DFT results

Q: What does r2SCAN meta-GGA give for intermetallic YPdPt<sub>2</sub> (No. 123)?
A: The energy of formation is -1.0 eV/atom.

Q: What does r2SCAN+U give for Cs<sub>2</sub>Ni<sub>3</sub>F<sub>8</sub> (cesium nickel fluoride) (No. 12)?
A: The energy of formation is -2.5 eV/atom.

Task: estimate the r2SCAN meta-GGA result for MnInZrS<sub>3</sub> (manganese indium zirconium sulfide) (No. 63).
Answer: energy of formation -1.2 eV/atom

Q: What does r2SCAN+rVV10 give for C<sub>15</sub>H<sub>14</sub>F<sub>3</sub>N<sub>3</sub>O<sub>3</sub> (No. 2)?
A: The energy of formation is -0.3 eV/atom.

Task: estimate the r2SCAN meta-GGA result for intermetallic VMn<sub>2</sub>Fe<sub>5</sub> (No. 139).
Answer: energy of formation 0.1 eV/atom

Q: What does r2SCAN meta-GGA give for Mg<sub>3</sub>Ni<sub>6</sub>Si<sub>2</sub> (magnesium nickel silicide) (No. 229)?
A: The energy of formation is -0.4 eV/atom.

Q: What does r2SCAN meta-GGA give for intermetallic Pd<sub>6</sub>Cu<sub>2</sub>Zn (No. 12)?
A: The energy of formation is -0.2 eV/atom.

Q: What does r2SCAN meta-GGA give for intermetallic TaFe<sub>2</sub>Pd (No. 123)?
A: The energy of formation is 0.0 eV/atom.